First-principles data

| Compound | Symmetry | Case | Theory | Remark | Result |
|---|---|---|---|---|---|
| Ru2CuAl3(110) surface | P4/mmm, tetragonal | 8.6 Å film | PBEsol+DMFT | - | largest paramagnetic-state d-shell local moment at long times 0.081 μ_B; largest instantaneous d-electron local moment 1.415 μ_B; mass enhancement m*/m 1.105 |
| BaMnS2O8 | P321 | neutral Li interstitial, 36-atom cell | PBEsol+DMFT | - | largest paramagnetic-state d-shell local moment at long times 4.881 μ_B; largest instantaneous d-electron local moment 4.893 μ_B |
| MgLaRhSi2 | F222, orthorhombic | - | PBEsol+DMFT | - | largest paramagnetic-state d-shell local moment at long times 0.057 μ_B; largest instantaneous d-electron local moment 1.140 μ_B; mass enhancement m*/m 1.044 |
| AgSnMnTe3 | P21/m, monoclinic | - | PBEsol+DMFT | - | largest paramagnetic-state d-shell local moment at long times 3.748 μ_B; largest instantaneous d-electron local moment 3.869 μ_B |
| TiMoCoAl | F-43m, cubic | - | PBEsol+DMFT | - | largest paramagnetic-state d-shell local moment at long times 0.475 μ_B; largest instantaneous d-electron local moment 1.743 μ_B |
| Fe6GeSi | P4/mmm | - | PBEsol+DMFT | - | largest paramagnetic-state d-shell local moment at long times 1.700 μ_B; largest instantaneous d-electron local moment 2.278 μ_B |
| ZrCoPt2 | P4/mmm | - | PBEsol+DMFT | - | largest paramagnetic-state d-shell local moment at long times 0.596 μ_B; largest instantaneous d-electron local moment 1.531 μ_B |
| TiNb2C(10-10) surface | P63/mmc, hexagonal | 5.3 Å film | PBEsol+DMFT | - | largest paramagnetic-state d-shell local moment at long times 0.738 μ_B; largest instantaneous d-electron local moment 1.820 μ_B; mass enhancement m*/m 1.355 |
| L12-ordered Fe3Pt | - | - | PBEsol+DMFT | - | largest paramagnetic-state d-shell local moment at long times 2.265 μ_B; largest instantaneous d-electron local moment 2.640 μ_B |
| BiRhBr6 | C2, monoclinic | two-dimensional structure, 1 layer | PBEsol+DMFT | - | largest paramagnetic-state d-shell local moment at long times 0.000 μ_B; largest instantaneous d-electron local moment 1.120 μ_B |
| Ti4C2SSe | P-6m2, hexagonal | - | PBEsol+DMFT | - | largest paramagnetic-state d-shell local moment at long times 0.080 μ_B; largest instantaneous d-electron local moment 1.558 μ_B |
| CoIr3 | Pm-3m, cubic | - | PBEsol+DMFT | - | largest paramagnetic-state d-shell local moment at long times 0.406 μ_B; largest instantaneous d-electron local moment 1.537 μ_B; mass enhancement m*/m 1.219 |
| C11b molybdenum digermanide | - | - | PBEsol+DMFT | - | largest paramagnetic-state d-shell local moment at long times 0.065 μ_B; largest instantaneous d-electron local moment 1.712 μ_B |
| CoPd3 | I4/mmm | (100) surface, 3.8 Å film | PBEsol+DMFT | - | largest paramagnetic-state d-shell local moment at long times 1.958 μ_B; largest instantaneous d-electron local moment 2.062 μ_B |
| HgFeC4N4S4 | I-4, tetragonal | Br on the S site (Br_S), 1 in 8 | PBEsol+DMFT | - | largest paramagnetic-state d-shell local moment at long times 3.658 μ_B; largest instantaneous d-electron local moment 3.726 μ_B |
| Hf2Zr7 | P-62m, hexagonal | Nb on the Zr site (Nb_Zr) (11-fold site), 1 in 21 | PBEsol+DMFT | - | largest paramagnetic-state d-shell local moment at long times 0.130 μ_B; largest instantaneous d-electron local moment 1.787 μ_B |
| VCo4Ni | C2/m | - | PBEsol+DMFT | - | largest paramagnetic-state d-shell local moment at long times 0.676 μ_B; largest instantaneous d-electron local moment 1.895 μ_B; mass enhancement m*/m 1.954 |
| Fe3GaAl2 | P4/mmm, tetragonal | - | PBEsol+DMFT | - | largest paramagnetic-state d-shell local moment at long times 0.629 μ_B; largest instantaneous d-electron local moment 1.764 μ_B |
| NiZnAs | F-43m | neutral Ni-on-As antisite, 24-atom cell | PBEsol+DMFT | - | largest paramagnetic-state d-shell local moment at long times 0.284 μ_B; largest instantaneous d-electron local moment 0.988 μ_B |
| RhTeCl | C2/m, monoclinic | - | PBEsol+DMFT | - | largest paramagnetic-state d-shell local moment at long times 0.020 μ_B; largest instantaneous d-electron local moment 1.150 μ_B |
| NiSn2 | Fm-3m, cubic | neutral vacant Sn site (Va_Sn), 24-atom cell | PBEsol+DMFT | - | largest paramagnetic-state d-shell local moment at long times 0.038 μ_B; largest instantaneous d-electron local moment 0.962 μ_B |
| Mg2FeRh4Ge | P4/mmm, tetragonal | - | PBEsol+DMFT | - | largest paramagnetic-state d-shell local moment at long times 3.046 μ_B; largest instantaneous d-electron local moment 3.161 μ_B |
| SrMnF5 | C2/c, monoclinic | S on the F site (S_F) (site 1 of 3), 1 in 20 | PBEsol+DMFT | not the ground state | largest paramagnetic-state d-shell local moment at long times 3.922 μ_B; largest instantaneous d-electron local moment 3.969 μ_B |
| VRu3Si2 | P4/mmm, tetragonal | - | PBEsol+DMFT | - | largest paramagnetic-state d-shell local moment at long times 0.483 μ_B; largest instantaneous d-electron local moment 1.887 μ_B |